{"compound": "Au8Cu6InGa", "space_group": "Cmmm", "method": "GGA-PBEsol", "remark": "doubtful: the cell and its end members may not have kept one structure", "Au4Cu3In–Au4Cu3Ga mixing energy (I4/mmm endmembers as reference) [meV atom⁻¹]": -1.974}